First-principles data

V2WO8 (space group P1, no. 1), P1 chemical order, 30% hetero-pairs / PBEsol+U (remark: doubtful: it includes the strain energy of another functional's geometry) / E_rel (reference: Cm ordering, 20% unlike pairs) 26.96 meV atom⁻¹